Simulation summary

crystal & symmetry & system & functional & result \\
\hline
AlSe & P63mc & sheet, 1 layer & r²SCAN+D3(BJ) & mean nearest-neighbour distance 2.443 Å; thickness between the outermost atoms 4.859 Å; unit-cell parameter a 3.739 Å \\
tetragonal Rh-Pd-Zn compound Rh$_{2}$PdZn$_{3}$ & P4/mmm & (101) face, d$_{slab}$ = 11.3 Å & r²SCAN & mean nearest-neighbour distance 2.542 Å; slab thickness d between the centres of the outermost atoms 10.16 Å; shortest nearest-neighbor distance 2.489 Å \\
hexagonal Y-Cu-Zn compound YCuZn & P$\bar{6}$2m & (10$\bar{1}$0) face, d$_{slab}$ = 12.2 Å & r²SCAN & mean nearest-neighbour distance 2.674 Å; slab thickness d between the centres of the outermost atoms 10.93 Å; shortest nearest-neighbor distance 2.559 Å \\
cubic La-Ag-In-Ga compound LaAgInGa & F$\bar{4}$3m & (110) face, d$_{slab}$ = 12.6 Å & r²SCAN & mean nearest-neighbour distance 2.976 Å; slab thickness d between the centres of the outermost atoms 11.02 Å; shortest nearest-neighbor distance 2.824 Å \\
rhombohedral ordered PbSe$_{0.4}$Te$_{0.6}$ & R$\bar{3}$m & (11$\bar{2}$0) face, d$_{slab}$ = 4.5 Å & HSE & mean nearest-neighbour distance 2.926 Å; slab thickness d between the centres of the outermost atoms 2.434 Å; shortest nearest-neighbor distance 2.823 Å \\
rhombohedral HfTiV$_{2}$N$_{4}$ (hafnium titanium vanadium nitride) & R3m & (11$\bar{2}$0) face, d$_{slab}$ = 4.5 Å & r²SCAN & mean nearest-neighbour distance 1.980 Å; slab thickness d between the centres of the outermost atoms 3.195 Å; shortest nearest-neighbor distance 1.871 Å \\
monoclinic Zr-Ni compound Zr$_{2}$Ni$_{7}$ & C2/m & (001) face, d$_{slab}$ = 6.0 Å & r²SCAN & mean nearest-neighbour distance 2.457 Å; slab thickness d between the centres of the outermost atoms 4.023 Å; shortest nearest-neighbor distance 2.324 Å \\
β-sodium azide & - & (10$\bar{1}$0) face, d$_{slab}$ = 6.3 Å & HSE & mean nearest-neighbour distance 1.448 Å; slab thickness d between the centres of the outermost atoms 7.482 Å; shortest nearest-neighbor distance 1.157 Å \\
BeCdSe2 & Pna21 & (100) surface, 16.8 Å film & HSE & mean nearest-neighbour distance 2.309 Å; slab thickness d between the centres of the outermost atoms 15.28 Å; shortest nearest-neighbor distance 2.102 Å \\
orthorhombic Pd-Ni-Al compound Pd$_{6}$NiAl$_{2}$ & Fmmm & (001) face, d$_{slab}$ = 12.0 Å & r²SCAN & mean nearest-neighbour distance 2.527 Å; slab thickness d between the centres of the outermost atoms 10.12 Å; shortest nearest-neighbor distance 2.513 Å \\
orthorhombic Sr-Ga compound Sr$_{2}$Ga$_{3}$ & Cmcm & (001) face, d$_{slab}$ = 4.3 Å & r²SCAN & mean nearest-neighbour distance 2.717 Å; slab thickness d between the centres of the outermost atoms 2.288 Å; shortest nearest-neighbor distance 2.343 Å \\
hexagonal Sc$_{3}$Zn$_{4}$Si$_{2}$ (scandium zinc silicide) & P$\bar{6}$2m & (10$\bar{1}$0) face, d$_{slab}$ = 5.6 Å & r²SCAN & mean nearest-neighbour distance 2.585 Å; slab thickness d between the centres of the outermost atoms 4.561 Å; shortest nearest-neighbor distance 2.509 Å \\
monoclinic Sc$_{4}$TiO$_{4}$Se$_{4}$ & C2/m & (100) face, d$_{slab}$ = 6.6 Å & r²SCAN & mean nearest-neighbour distance 2.223 Å; slab thickness d between the centres of the outermost atoms 5.284 Å; shortest nearest-neighbor distance 1.938 Å \\
Co2Pd2Ni3 & R3m & (11-20) surface, 3.9 Å film & r²SCAN & mean nearest-neighbour distance 2.367 Å; slab thickness d between the centres of the outermost atoms 2.842 Å; shortest nearest-neighbor distance 2.159 Å \\
tetragonal LaRuIrP$_{2}$ (lanthanum ruthenium iridium phosphide) & P4/nmm & (100) face, d$_{slab}$ = 8.4 Å & r²SCAN & mean nearest-neighbour distance 2.461 Å; slab thickness d between the centres of the outermost atoms 6.692 Å; shortest nearest-neighbor distance 2.284 Å \\
trigonal Ca-Pd-Sn compound Ca$_{2}$Pd$_{6}$Sn & P$\bar{3}$m1 & (0001) face, d$_{slab}$ = 17.9 Å & r²SCAN & mean nearest-neighbour distance 2.683 Å; slab thickness d between the centres of the outermost atoms 15.87 Å; shortest nearest-neighbor distance 2.573 Å \\
tetragonal Zr-Ni-Bi compound Zr$_{4}$NiBi$_{2}$ & I4/mcm & (101) face, d$_{slab}$ = 9.2 Å & r²SCAN & mean nearest-neighbour distance 2.704 Å; slab thickness d between the centres of the outermost atoms 8.189 Å; shortest nearest-neighbor distance 2.462 Å \\
tetragonal BaAg$_{2}$Ge$_{2}$ (barium silver germanide) & I4/mmm & (100) face, d$_{slab}$ = 9.1 Å & r²SCAN & mean nearest-neighbour distance 2.730 Å; slab thickness d between the centres of the outermost atoms 7.147 Å; shortest nearest-neighbor distance 2.416 Å \\
tetragonal iron disilicide & - & (101) face, d$_{slab}$ = 4.8 Å & r²SCAN & mean nearest-neighbour distance 2.289 Å; slab thickness d between the centres of the outermost atoms 2.546 Å; shortest nearest-neighbor distance 2.288 Å \\
rhombohedral Cd$_{3}$ZnS$_{3}$Te & R3m & (11$\bar{2}$0) face, d$_{slab}$ = 8.3 Å & GGA-PBEsol & mean nearest-neighbour distance 2.410 Å; slab thickness d between the centres of the outermost atoms 8.344 Å; shortest nearest-neighbor distance 2.250 Å \\
monoclinic GaAl$_{2}$N$_{3}$ (gallium aluminum nitride) & C2/m & (100) face, d$_{slab}$ = 6.2 Å & HSE & mean nearest-neighbour distance 2.018 Å; slab thickness d between the centres of the outermost atoms 4.113 Å; shortest nearest-neighbor distance 1.970 Å \\
monoclinic Cu$_{2}$In$_{2}$Sb (copper indium antimonide) & C2/m & (010) face, d$_{slab}$ = 11.5 Å & GGA-PBEsol & mean nearest-neighbour distance 2.527 Å; slab thickness d between the centres of the outermost atoms 9.341 Å; shortest nearest-neighbor distance 2.341 Å \\
HfTaS₃Se & Pm, No. 6 & two-dimensional crystal, 3 layers & r²SCAN+D3(BJ) & mean nearest-neighbour distance 2.503 Å; thickness between the outermost atoms 15.14 Å; average spacing between neighboring layers 6.012 Å \\
orthorhombic W-Mo-Cr compound W$_{4}$Mo$_{4}$Cr & Fmmm & (010) face, d$_{slab}$ = 14.0 Å & r²SCAN & mean nearest-neighbour distance 2.589 Å; slab thickness d between the centres of the outermost atoms 12.31 Å; shortest nearest-neighbor distance 2.329 Å \\